formula & space group & system & method & result \\
\hline
LiAgAl$_{2}$Se$_{4}$ & I$\bar{4}$2m, no. 121 & neutral Al-site vacancy, 40-site supercell & HISS & calculated largest spacing between adjacent energy levels near the Fermi level 2.203 eV; calculated ε(lowest unoccupied) − ε(highest occupied) 0.068 eV; net spin magnetic moment per cell 3 μB; largest on-site spin moment 0.302 μB \\
Al2NP & R3m & - & HSE06+D3(BJ) & calculated largest spacing between adjacent energy levels near the Fermi level 0.264 eV; calculated ε(lowest unoccupied) − ε(highest occupied) 0.264 eV \\